Computed values

1. rhombohedral LaCrAs2 in R-3m, No. 166: DFT-r2SCAN lightness in the CIE L*a*b* color space 73, a* 2, b* coordinate in CIELAB colour space 2, CIELAB chroma C* 2